At the DFT-r2SCAN level, hexagonal divanadium nitride shows an E_form of -1.09 eV per atom. As measured, it has a formation enthalpy of -264.5 kJ/mol (298 K).
According to HSE06+D3, ZrPbS3 [Pnma] has an E_form of -1.31 eV per atom.